Calculated properties

rock salt scandium nitride, (001) face, 6.8 Å film
functional: HSE06+D3(BJ)
calculated minimum vertical band gap: 1.196 eV
measured: bulk ScN (rock-salt, Fm-3m): smallest direct gap = 2.1 eV

CsKH2F4 (I422)
functional: PET-MAD-S 1.6+D3(BJ) (machine-learned potential)
highest zone-center phonon frequency of the computed cell: 1511 1/cm
alloy formation enthalpy from the I4/mcm parent compounds CsHF2 and KHF2: 35.02 meV per atom

Mg2SnSiN4 (C2), Bi substituting for Sn, 1 in 4
functional: SCAN
remark: doubtful: it includes the strain energy of another functional's geometry
ΔE_sub: 2.99 eV

ordered TiSi0.5Ge0.5 (C2/m, No. 12), In_Si defect, 25% In
functional: DFT (r2SCAN)
a-axis lattice constant: 5.767 Å
b: 7.675 Å
unit-cell edge length c: 2.881 Å
mean dopant–neighbour distance over the 12 closest atoms: 2.867 Å
lattice volume change on a per-atom basis: 3.207 %

TiSi (titanium monosilicide) (Cmmm, No. 65), (100) face, 5.4 Å film
functional: DFT (PBEsol)
work function φ: 3.99 eV

ordered InGa0.5Al0.5O3 (R-3, No. 148)
functional: DFT (PBEsol)
lowest zone-centre optic mode frequency (negative when imaginary): 94.93 1/cm
mean high-frequency relative permittivity: 4.589
polarization-averaged long-wavelength refractive index: 2.142

wurtzite magnesium sulfide, (10-10) face, 10.5 Å film
functional: HSE06@PBE
CBM depth below vacuum: 2.80 eV

ordered Sc0.5Ga0.5N (R-3m, No. 166), (10-10) face, 5.4 Å film
functional: PET-OMat-S (machine-learned potential)
remark: doubtful: the cells may differ in a second way, such as a distortion that only some of them made, so their differences needn't come from the stated change
surface energy: 1.25 J/m²

ordered CuAl0.5In0.5Se2 (I-4, No. 82)
functional: DFT (r2SCAN)
VRH shear modulus G: 26.80 GPa
isotropic Young's modulus in the Voigt–Reuss–Hill (VRH) scheme: 70.84 GPa
alloy formation enthalpy from the I-42d parent compounds CuInSe2 and CuAlSe2: 4.021 meV per atom
Poisson's ratio (Voigt–Reuss–Hill average): 0.322
isotropic aggregate V_P: 4.399 km/s
v_t (polycrystal): 2.256 km/s

In3NAs2 (P3m1, No. 156), (11-20) face, 4.0 Å film
functional: DFT (LDA)
CBM depth below vacuum: 4.02 eV

ordered In0.5Ga0.5S0.5Se0.5 (R3m, No. 160), freestanding sheet, 2 layers
functional: HSE03
ionization energy: 6.21 eV

SnSi2Ge3 (P3m1, No. 156)
functional: DFT (PBEsol)
elastic constant C44: 40.58 GPa